DFT results

1. NaNbN2 in P2/c: HSE06 cell volume per atom 12 Å3/atom
2. SiAs2Te4 in P42/m, (201) surface: r²SCAN+rVV10 surface energy γ 0.3 J m-2